First-principles data

formula; space group; system; theory; remark; work function [eV]; measured
InGaSSe; P2/m, No. 10; (1 0 0) surface plane, slab thickness = 9.4 Å; HSE06; -; 4.69; -
YNiCuZn; R3m; (11-20) surface, 6.2 Å film; LDA; -; 4.19; -
Hf2O; Pnnm, No. 58; (0 1 0) surface plane, slab thickness = 8.5 Å; r2SCAN; -; 4.03; -
Au8Zn2Sn; C2/m, No. 12; (1 1 0) surface plane, slab thickness = 7.7 Å; HSE06; doubtful: the cells may differ in a second way, such as a distortion that only some of them made, so their differences needn't come from the stated change; 4.43; -
Ca2Zn2SiGe; P-6m2, No. 187; (11-20) surface plane, slab thickness = 6.3 Å; HSE06; -; 4.13; -
Mg4La2PtPd; Amm2, No. 38; (0 1 0) surface plane, slab thickness = 8.5 Å; PBEsol; -; 3.31; -
MgZrRh; P4/nmm, No. 129; (1 0 0) surface plane, slab thickness = 9.7 Å; r2SCAN; -; 3.78; -
PtTa2Se6; C2/m, No. 12; 2D slab, thickness of 2 layers; mBEEF; doubtful; 5.28; -
ScCoTiSi2; C2/m; (010) surface, 7.7 Å film; HSE06; -; 4.34; -
BaGeAs; P-6m2, No. 187; (11-20) surface plane, slab thickness = 13.7 Å; optB88-vdW; -; 3.41; -
SnSi8C; Cm, No. 8; (0 1 0) surface plane, slab thickness = 5.6 Å; MVS; -; 4.95; -
Pd2Si; Fm-3m, No. 225; (3 1 1) surface plane, slab thickness = 11.9 Å; r2SCAN; -; 4.52; Pd2Si (P-62m): work function = 5.1 eV (approximate mid-value of reported values)
Sr2Pd2Bi3; -; (100)-oriented film, roughly 11 angstroms thick, using the ordered phase's crystallographic axes, outermost bismuth atoms replaced by arsenic; LDA; -; 2.86; -
ReO3; P6/mmm, No. 191; (10-10) surface plane, slab thickness = 6.2 Å; HSE12s+SOC; doubtful; 7.06; ReO3 (Pm-3m): work function = 6.75 eV (film, polycrystalline)
LiZrSe2; P-3m1, No. 164; (10-10) surface plane, slab thickness = 9.6 Å; PBEsol; -; 4.55; -
FeCoTe4; P2/m; sheet, 1 layer; rVV10; -; 4.97; -
NpAs; Fm-3m; (001) surface, 14.3 Å film; LDA; -; 3.89; -
Sc2ZrPd3; P4/mmm, No. 123; (1 1 0) surface plane, slab thickness = 9.1 Å; optB88-vdW; -; 3.32; -
Au3InSb2; I4/mmm; (100) surface, 4.0 Å film; LDA; doubtful; 4.85; -
TiIn3; I4/mmm, No. 139; (1 0 0) surface plane, slab thickness = 4.2 Å; PBEsol; -; 4.04; -
Ba2PtAl2; R-3m; (11-20) surface, 6.4 Å film; PBEsol; -; 2.62; -
ZrTaCSn; P-3m1; (11-20) surface, 8.2 Å film; vdW-DF-C09; -; 3.54; -
TaSe3; P21/m; sheet, 2 layers; mBEEF; -; 5.39; -
TaRh3; P63/mmc, No. 194; (0001) surface plane, slab thickness = 11.0 Å; HISS; -; 4.63; -